| compound | system | functional | remark | shortest intracluster Mg–Mg distance [Å] | nearest-neighbor distance to a surface O atom [Å] | Σq_Bader over the cluster atoms [e] | cluster-projected net spin moment, Hirshfeld scheme [μ_B] | E_adh (vs. isolated cluster at its as-adsorbed geometry, positive if bound) [eV] |
|---|---|---|---|---|---|---|---|---|
| 2-atom magnesium cluster on oxygen-covered Ru(0001) (1/4 monolayer, hcp hollows, 2×2) | lowest-energy structure lying parallel to the surface | r2SCAN+rVV10 | the slab's magnetism may be an artefact | 2.92 | 1.97 | 2.64 | 0.0 | 5.17 |